Computed values

Within ωB97X-D3(BJ), the reactant complex of the gas-phase silylation AlH(CH3)2 + Si2Cl6 → Al(SiCl3)(CH3)2 + SiHCl3 (singlet) is found to have a Si-H distance (bond that the reaction forms) of 2.50 Å and a Si-H Mayer bond order (bond that the reaction forms) of 0.07.
Within ωB97X-D3(BJ), the gas-phase reaction Si(CH3)3(NHSi(CH3)3) + SiH(OSiH3)3 → SiH(CH3)3 + Si(CH3)3(NHSi(OSiH3)3) (second reactant: a molecular model of a hydride; surface modeled: silica) is found to have a Si-H distance (new bond in the first product) of 1.49 Å, a Si-H Mayer bond order (new bond in the first product) of 0.94, a Hirshfeld charge on the Si in the first product of 0.36 e, a Si-N distance (new bond in the second product) of 1.69 Å, a Si-N Mayer bond order (new bond in the second product) of 1.25 and a Hirshfeld charge on the Si at the reaction site in the second product of 0.58 e.
an intermediate of the gas-phase oxidative addition IrCp(CO) + SiH2Cl2 → IrH(SiHCl2)Cp(CO) (triplet, with both the old and the new bonds, off the path) was studied in ωB97X-D3(BJ), where its Si-H distance (bond that the reaction breaks) equals 1.62 Å, its Si-H Mayer bond order (bond that the reaction breaks) equals 0.66, its Ir-Si distance (bond that the reaction forms) equals 2.36 Å, its Ir-Si Mayer bond order (bond that the reaction forms) equals 0.68, its Ir-H distance (bond that the reaction forms) equals 2.03 Å and its Ir-H Mayer bond order (bond that the reaction forms) equals 0.20.
the intermediate in the aqueous oxidation of the Si-H bond of SiH(SiH3)2-H (a cluster model of silicon) by HO2⁻ (1 further explicit water, etchant at 1 mol/L, multistep oxidation; at this point: adduct) was studied in B3LYP-D4/C-PCM, where its Si-H distance (bond to the leaving group) equals 1.500 Å, its Si-O distance (new bond) equals 1.920 Å and its angle between the new bond and the bond to the leaving group equals 88 degrees.
the transition state for gas-phase abstraction from SiH3N(CH3)2 by atomic hydrogen to give SiH2N(CH3)2 and H2 (S = 1/2 pathway) was studied in ωB97X-D3(BJ), where its Si-H distance (breaking bond) equals 1.58 Å, its Si-H Mayer bond order (breaking bond) equals 0.75, its H-H distance (forming bond) equals 1.25 Å and its H-H Mayer bond order (forming bond) equals 0.16.
gaseous SiHFClI⁺ (doublet, cation of: chlorofluoroiodosilane) was studied in ωB97X-D3(BJ), where its Si-H distance equals 1.459 Å, its Si-F distance equals 1.562 Å, its Si-Cl distance equals 1.986 Å, its Si-I distance equals 2.554 Å, its Cl-Si-F angle equals 115 degrees and its Cl-Si-H angle equals 118 degrees.
Within B3LYP-D4/C-PCM, the intermediate in the aqueous oxidation of the Si-H bond of SiH2F-H by peracetic acid (3 further explicit waters, etchant at 1 mol/L, multistep oxidation; at this point: adduct) is found to have a Si-H distance (bond to the leaving group) of 1.486 Å, a Si-O distance (new bond) of 1.983 Å and an angle between the new bond and the bond to the leaving group of 80 degrees.
Within B3LYP-D4/C-PCM, the transition state in the aqueous oxidation of the Si-H bond of Si(SiH3)3-H (a cluster model of silicon) by H2SO5 (3 further explicit waters, etchant at 1 mol/L, its parts already together, one-step oxidation; at this point: Si-O forms, H-O forms, Si-H breaks, O-O breaks and H transfer) is found to have a Si-H distance (bond to the leaving group) of 1.588 Å, a magnitude of the imaginary frequency of 788 cm-1, a Si-O distance (forming bond) of 2.940 Å and an angle between the forming bond and the bond to the leaving group of 8 degrees.